crystal; space group; case; method; remark; result
NiHg3; Cmme; -; r²SCAN; -; "G 34 GPa; Young modulus 87 GPa"
PdGa5Al3O14; P1; -; r²SCAN; -; bulk modulus 229 GPa
SrTa2Se4; Pbcm; elements: metals; r2SCAN+rVV10; -; lowest formation energy of an AB + BA antisite defect pair 6.66 eV
CaCu3Rh4O12; Im-3, #204; -; r²SCAN; -; cell volume per atom 10.1 Å³/atom
Al3TaN4; P6_3/mmc, #194; (10-11) surface; r²SCAN; may be polar; surface energy per unit area 2.54 J/m^2
LaN2; C2/c; (10-1) surface; r²SCAN; -; adsorption energy of intact H2 (r²SCAN) -0.14 eV
In2P3N7; Cmc21; -; r²SCAN; -; "D_calc 4.53 g/cc; decomposition energy ΔEd (compound minus competing phases) 201 meV/atom; cohesive energy Ec 4.28 eV atom⁻¹"
olivine lithium manganese phosphate; -; interstitial H; r2SCAN+U; -; "interstitial hydrogen binding energy -2.05 eV; volume occupied by a single inserted H atom 2.5 Å^3; net cell magnetic moment change ΔM for one added H atom 1 Bohr magnetons"
SrRh3O6; C2/m, #12; -; r²SCAN; the magnetic order is undecided; net magnetization 0.06 μB per atom
SiTeSe; P2_1/c, #14; -; r2SCAN+D4; -; "G 7 GPa; Young modulus 17 GPa"
Cd5Mn2O8; Immm, #71; -; r2SCAN+U; -; bulk modulus 141 GPa
CsMoTcO7; Pnnm, #58; (100) surface; r2SCAN+U+rVV10; -; ionization potential 7.01 eV